DFT results

Within RPBE//r²SCAN+rVV10, the reaction Zr(dmae)2* + F* + Hdmae(g) → Zr(dmae)3* + HF(g) (dmae = 2-dimethylaminoethoxide) at a top Zr atom (originally bonded to 6 F) on (100) crystal plane of beta-phase ZrF4, as a surface (periodic surface cell, 1.54 nm² in area) (remark: not checked against measurements; a state may be metastable) is found to have a ligand uptake energy (negative = exothermic) of 2.14 eV.